Formula; Symmetry; Theory; E_form [eV atom⁻¹]
AcHgBi2; P4/nmm; r2SCAN+rVV10; -0.63